Calculated properties

| Formula | Space group | System | Theory | Remark | Result |
|---|---|---|---|---|---|
| α-quartz silicon dioxide | No. 154 | silicon-site arsenic adjacent to silicon-site aluminum (As_{Si}–Al_{Si}), charge state 0, C1 symmetry | r²SCAN | - | average distance between the defect Al atom and 3 neighboring O atoms 1.717 Å; total magnetic moment (spin contribution) 0 μ_B |
| cubic Y2O3 | Ia-3 | Al on Y's site next to Zr on Y's site, charge -1, C1 symmetry | PBEsol at r2SCAN's lattice | the structure may be metastable in r2SCAN | average distance between the defect Al atom and 3 neighboring O atoms 1.861 Å |